First-principles data

| compound | system | theory | remark | result |
|---|---|---|---|---|
| Si(110), with one H on each top Si atom | reaction Ru(tmm)(CO)3 → Ru(tmm)(CO)2* + CO (Ru(tmm)(CO)3 = tricarbonyl(trimethylenemethane)ruthenium), 1.25 nm² cell, gas at 10 Pa | transition-state theory on optB88-vdW//r2SCAN+rVV10 | r2SCAN+rVV10 missed its lab check on sticking probabilities | Arrhenius activation energy of the reaction from the adsorbed state (250 °C) 1.67 eV; log10 of the rate constant of the reaction from the adsorbed state in s⁻¹ (250 °C) -3.0; log10 of the reverse rate constant in s⁻¹ (250 °C) 4.1; log10 of the reaction probability per collision (250 °C) -16.0 |
| amorphous WO3 with 4.1 OH per nm² (a model of tungsten's native oxide) | reaction O-H* + Ru(EtCp)2 → O-Ru(EtCp)* + EtCpH (Ru(EtCp)2 = bis(ethylcyclopentadienyl)ruthenium) at a full inhibitor layer of 3-hexyne (bound by hexyne + H* → C6H11*; 2.7 per nm²), less one molecule per cell,, 1.46 nm² cell, gas at 10 Pa | transition-state theory on optB88-vdW//r2SCAN+rVV10 | not checked against measurements; from a constrained structure, not a true saddle; one patch of a glass that a learned potential made; with estimated vibrations | Arrhenius activation energy of the reaction from the adsorbed state (250 °C) 2.02 eV; log10 of the rate constant of the reaction from the adsorbed state in s⁻¹ (250 °C) -6.3; log10 of the reaction probability per collision (250 °C) -13.6 |
| hydroxylated α-cristobalite SiO2(101) (4.9 single silanols/nm²) | reaction O-H* + Ru(tmm)(CO)3 → O-Ru(CO)3(tmm·H)* (Ru(tmm)(CO)3 = tricarbonyl(trimethylenemethane)ruthenium), supercell area 1.63 nm², p_gas = 10 Pa | transition-state theory on ωB97M-V//r2SCAN+rVV10 | r2SCAN+rVV10 missed its lab check on sticking probabilities; the saddle may be that of another motion | Arrhenius activation energy of the reaction from the adsorbed state (250 °C) 1.27 eV; log10 of the rate constant of the reaction from the adsorbed state in s⁻¹ (250 °C) -0.7; log10 of the reverse rate constant in s⁻¹ (250 °C) -0.9; log10 of the forward rate per site in s⁻¹, ignoring the reverse reaction (250 °C) -8.6 |
| amorphous HfO2 with 6.7 OH/nm² | reaction O-H* + ZnEt2 → O-ZnEt* + C2H6 (ZnEt2 = diethylzinc) at a full inhibitor layer of aniline (bound by aniline + OH* → C6H6N* + H2O; 4.2 per nm²), supercell area 1.19 nm², p_gas = 10 Pa | transition-state theory on r2SCAN+rVV10 | not checked against measurements; one patch of a glass that a learned potential made; with estimated vibrations | Arrhenius activation energy of the reaction from the adsorbed state (250 °C) 1.20 eV; log10 of the prefactor of the reaction from the adsorbed state in s⁻¹ (250 °C) 11.1; log10 of the rate constant of the reaction from the adsorbed state in s⁻¹ (250 °C) -0.5; log10 of the reverse rate constant in s⁻¹ (250 °C) -5.3; log10 of the reaction probability per collision (250 °C) -12.6 |
| clean ruthenium (0001) surface | reaction Ru(acac)3 → C15H20O6Ru* + H* (by C-H scission; Ru(acac)3 = tris(acetylacetonato)ruthenium), supercell area 1.57 nm², p_gas = 10 Pa | transition-state theory on r2SCAN+rVV10 | this method missed its lab check on sticking probabilities; crowded by its periodic images; the adsorbed molecule has a nearly broken bond | Arrhenius activation energy of the reaction from the adsorbed state (250 °C) 1.15 eV; log10 of the prefactor of the reaction from the adsorbed state in s⁻¹ (250 °C) 12.4; log10 of the rate constant of the reaction from the adsorbed state in s⁻¹ (250 °C) 1.3 |
| pristine cubic TaN(100), distorted | reaction BuSH → SBu* + H* (by S-H scission, on the surface's metal atoms; BuSH = butanethiol), supercell area 1.54 nm², p_gas = 10 Pa | transition-state theory on rev-vdW-DF2//r2SCAN+rVV10 | this method missed its lab check on sticking probabilities; a structure isn't fully relaxed; its electronic state is in doubt; the ideal slab's distortion is peculiar to this cell | Arrhenius activation energy of the reaction from the adsorbed state (250 °C) 0.04 eV; log10 of the rate constant of the reaction from the adsorbed state in s⁻¹ (250 °C) 12.6; log10 of the reverse rate constant in s⁻¹ (250 °C) 1.1; log10 of the reaction probability per collision (250 °C) 0.0 |
| clean copper (111) surface | reaction C5H7N2* + H2O → IMe + OH* at a full inhibitor layer of 1,3-dimethylimidazol-2-ylidene (bound by IMe → C5H7N2* + ½ H2; 3.4 per nm²), supercell area 1.48 nm², p_gas = 10 Pa | transition-state theory on rev-vdW-DF2//r2SCAN+rVV10 | r2SCAN+rVV10 missed its lab check on layers' densities and losses | Arrhenius activation energy of the reaction from the adsorbed state (250 °C) 0.78 eV; log10 of the rate constant of the reaction from the adsorbed state in s⁻¹ (250 °C) 3.4; log10 of the reverse rate constant in s⁻¹ (250 °C) 5.4; Arrhenius activation energy of desorption of the gaseous product (250 °C) 0.77 eV; log10 of the rate constant of desorption of the gaseous product in s⁻¹ (250 °C) 11.1; log10 of the reaction probability per collision (250 °C) -8.5 |
| bare (100) face of TiN | reaction [C4H4N]* + Mo(CO)6 → [C4H4N]Mo(CO)5* + CO at a full inhibitor layer of pyrrole (bound by pyrrole → C4H4N* + ½ H2; 3.9 per nm²), supercell area 1.78 nm², p_gas = 10 Pa | transition-state theory on optB88-vdW//r2SCAN+rVV10 | not checked against measurements; an unconfirmed saddle; with estimated vibrations | Arrhenius activation energy of the reaction from the adsorbed state (250 °C) 1.26 eV; log10 of the rate constant of the reaction from the adsorbed state in s⁻¹ (250 °C) 1.0; log10 of the reaction probability per collision (250 °C) -11.1 |
| amorphous MoO3 with 4.1 OH per nm² (a model of molybdenum's native oxide), carrying the product of O-H* + MoO2(acac)2 → O-MoO2(acac)* + Hacac | reaction MoO2(acac)* + H2 → MoHO2* + Hacac, supercell area 1.46 nm², p_gas = 10 Pa | transition-state theory on ωB97M-V//r2SCAN+rVV10 | not checked against measurements; from a constrained structure, not a true saddle; one patch of a glass that a learned potential made; the precursor's own reaction is doubtful; with estimated vibrations | Arrhenius activation energy of the reaction from the adsorbed state (250 °C) 1.69 eV; log10 of the rate constant of the reaction from the adsorbed state in s⁻¹ (250 °C) -5.1; log10 of the reaction probability per collision (250 °C) -17.4 |
| bare W(110) | reaction CH3S* + H2 → MeSH + H* at a full inhibitor layer of methanethiol (bound by MeSH → CH3S* + ½ H2; 8.1 per nm²), 1.48 nm² cell, gas at 10 Pa | transition-state theory on r2SCAN+rVV10 | this method missed its lab check on layers' densities and losses; a higher saddle may lie on the way | Arrhenius activation energy of the reaction from the adsorbed state (250 °C) 1.32 eV; log10 of the prefactor of the reaction from the adsorbed state in s⁻¹ (250 °C) 11.0; log10 of the rate constant of the reaction from the adsorbed state in s⁻¹ (250 °C) -1.7; log10 of the reverse rate constant in s⁻¹ (250 °C) 6.0; log10 of the reaction probability per collision (250 °C) -14.9 |
| β-Si3N4(0001) surface with 6.0 Cl atoms and 6.0 NH groups per nm² | reaction N-H* + RuCp2 → N-Ru(C5H5)* + CpH (RuCp2 = bis(cyclopentadienyl)ruthenium), supercell area 1.50 nm², p_gas = 10 Pa | transition-state theory on ωB97M-V//r2SCAN+rVV10 | r2SCAN+rVV10 missed its lab check on sticking probabilities; a higher saddle may lie on the way | Arrhenius activation energy of the reaction from the adsorbed state (250 °C) 5.10 eV; log10 of the rate constant of the reaction from the adsorbed state in s⁻¹ (250 °C) -36.5; log10 of the reaction probability per collision (250 °C) -48.8 |
| bare NiSi(010) surface, indexed in Pnma with b as the shortest axis | reaction Hf(NEtMe)4 → C12H31HfN4* + H* (by C-H scission; Hf(NEtMe)4 = tetrakis(ethylmethylamido)hafnium), supercell area 2.26 nm², p_gas = 10 Pa | transition-state theory on rev-vdW-DF2//r2SCAN+rVV10 | this method missed its lab check on sticking probabilities; the slab has a lower form; with estimated vibrations | Arrhenius activation energy of the reaction from the adsorbed state (250 °C) 0.97 eV; log10 of the rate constant of the reaction from the adsorbed state in s⁻¹ (250 °C) 3.8; log10 of the reverse rate constant in s⁻¹ (250 °C) 9.1; log10 of the reaction probability per collision (250 °C) 0.0 |
| clean cobalt (0001) surface | reaction Ru(tmm)(CO)3 → Ru(tmm)(CO)2* + CO* (Ru(tmm)(CO)3 = tricarbonyl(trimethylenemethane)ruthenium) at a full inhibitor layer of butylphosphonic acid (bound by BuPO3H2 → PC4H10O3* + ½ H2; 5.4 per nm²), supercell area 1.47 nm², p_gas = 10 Pa | transition-state theory on optB88-vdW//r2SCAN+rVV10 | not checked against measurements; a surface atom is drawn up, over an unknown barrier; from a constrained structure, not a true saddle; with estimated vibrations | Arrhenius activation energy of the reaction from the adsorbed state (250 °C) 4.24 eV; log10 of the rate constant of the reaction from the adsorbed state in s⁻¹ (250 °C) -28.4; log10 of the reaction probability per collision (250 °C) -42.7 |
| amorphous Al2O3 with 7.2 OH/nm² | reaction O-H* + InMe3 → O-InMe2* + CH4 (InMe3 = trimethylindium) at a full inhibitor layer of aniline (bound by aniline + OH* → C6H6N* + H2O; 4.5 per nm²), supercell area 1.11 nm², p_gas = 10 Pa | transition-state theory on optB88-vdW//r2SCAN+rVV10 | not checked against measurements; one patch of a glass that a learned potential made; the slab has a lower form; with estimated vibrations | Arrhenius activation energy of the reaction from the adsorbed state (250 °C) 1.46 eV; log10 of the rate constant of the reaction from the adsorbed state in s⁻¹ (250 °C) -5.0; log10 of the reverse rate constant in s⁻¹ (250 °C) 3.4; log10 of the reaction probability per collision (250 °C) -17.1 |
| clean platinum (111) surface | reaction MoCl5 → MoCl4* + Cl* at a full inhibitor layer of pyridine (bound by pyridine → C5H4N* + ½ H2; 4.2 per nm²), supercell area 1.67 nm², p_gas = 10 Pa | transition-state theory on rev-vdW-DF2//r2SCAN+rVV10 | not checked against measurements; each molecule is taken to wait as the bound ion; the adsorbed precursor is ionized, so this holds only at about one per cell; with estimated vibrations | Arrhenius activation energy of the reaction from the adsorbed state (400 °C) 1.26 eV; log10 of the rate constant of the reaction from the adsorbed state in s⁻¹ (400 °C) 2.5; log10 of the forward rate per site in s⁻¹, ignoring the reverse reaction (400 °C) 2.2 |
| model native oxide of Cu: Cu2O(100), bridging OH coverage 5.6 per nm² | reaction butanal → butanal* (bound by its C and its O, with one of the surface's OH pulled off it and onto the C), supercell area 1.43 nm², p_gas = 10 Pa | transition-state theory on optB88-vdW//r2SCAN+rVV10 | r2SCAN+rVV10 missed its lab check on sticking probabilities | Arrhenius activation energy of the reaction from the adsorbed state (250 °C) 0.87 eV; log10 of the rate constant of the reaction from the adsorbed state in s⁻¹ (250 °C) 3.4; log10 of the reverse rate constant in s⁻¹ (250 °C) 5.1; log10 of the forward rate per site in s⁻¹, ignoring the reverse reaction (250 °C) -2.7 |
| disordered RuO2 layer on Ru(0001), with 3.8 OH per nm² (a model of ruthenium's native oxide) | reaction O-H* + Mo(NtBu)2(NMe2)2 → O-Mo(NtBu)2(NMe2)* + HNMe2 (Mo(NtBu)2(NMe2)2 = bis(tert-butylimido)bis(dimethylamido)molybdenum), 1.57 nm² cell, gas at 10 Pa | transition-state theory on rev-vdW-DF2//r2SCAN+rVV10 | this method missed its lab check on sticking probabilities; a lower path may exist; includes a change of the surface's moments; its electronic state is in doubt; one patch of a glass that a learned potential made | Arrhenius activation energy of the reaction from the adsorbed state (250 °C) 0.66 eV; log10 of the rate constant of the reaction from the adsorbed state in s⁻¹ (250 °C) 6.4 |
| bare Ta(110) | reaction HfCl4 → HfCl3* + Cl* at a full inhibitor layer of aniline (bound by aniline → C6H6N* + ½ H2; 2.4 per nm²), 1.23 nm² cell, gas at 10 Pa | transition-state theory on optB88-vdW//r2SCAN+rVV10 | not checked against measurements; an unconfirmed saddle; with estimated vibrations | Arrhenius activation energy of the reaction from the adsorbed state (250 °C) 0.70 eV; log10 of the rate constant of the reaction from the adsorbed state in s⁻¹ (250 °C) 6.3; log10 of the reverse rate constant in s⁻¹ (250 °C) 8.2; log10 of the forward rate per site in s⁻¹, ignoring the reverse reaction (250 °C) 0.7 |
| amorphous Ta2O5 with 4.7 OH per nm² | reaction C2H5O* + H2O → EtOH + OH* at a full inhibitor layer of ethanol (bound by EtOH + OH* → C2H5O* + H2O; 4.7 per nm²), 1.27 nm² cell, gas at 10 Pa | transition-state theory on r2SCAN+rVV10 | this method missed its lab check on layers' densities and losses; one patch of a glass that a learned potential made; the slab has a lower form | Arrhenius activation energy of the reaction from the adsorbed state (250 °C) 0.57 eV; log10 of the prefactor of the reaction from the adsorbed state in s⁻¹ (250 °C) 12.6; log10 of the rate constant of the reaction from the adsorbed state in s⁻¹ (250 °C) 7.1; log10 of the reverse rate constant in s⁻¹ (250 °C) 11.0; Arrhenius activation energy of desorption of the gaseous product (250 °C) 0.54 eV; log10 of the prefactor of desorption of the gaseous product in s⁻¹ (250 °C) 17.7 |
| hydroxylated hexagonal La2O3(0001), with 10.0 OH per nm² | reaction [C6H6N]* + HfCl4 → Cl* + [C6H6N]HfCl3 at a full inhibitor layer of aniline (bound by aniline + OH* → C6H6N* + H2O; 3.3 per nm²), 1.20 nm² cell, gas at 10 Pa | transition-state theory on ωB97M-V//r2SCAN+rVV10 | not checked against measurements; from a constrained structure, not a true saddle; the constraint may raise the top; the products lie above the transition state; the slab has a lower form; the surface has many forms, and lower ones may exist; with estimated vibrations | Arrhenius activation energy of the reaction from the adsorbed state (250 °C) 0.27 eV; log10 of the rate constant of the reaction from the adsorbed state in s⁻¹ (250 °C) 10.5; log10 of the reaction probability per collision (250 °C) -0.5 |
| clean molybdenum (110) surface | reaction MoCl5 → MoCl4* + Cl* at a full inhibitor layer of phenylphosphonic acid (bound by PhPO3H2 → PC6H6O3* + ½ H2; 2.0 per nm²), supercell area 1.54 nm², p_gas = 10 Pa | transition-state theory on optB88-vdW//r2SCAN+rVV10 | not checked against measurements; each molecule is taken to wait as the bound ion; from a constrained structure, not a true saddle; the adsorbed precursor is ionized, so this holds only at about one per cell; the inhibitors move aside, over an unknown barrier; with estimated vibrations | Arrhenius activation energy of the reaction from the adsorbed state (400 °C) 1.22 eV; log10 of the rate constant of the reaction from the adsorbed state in s⁻¹ (400 °C) 2.8 |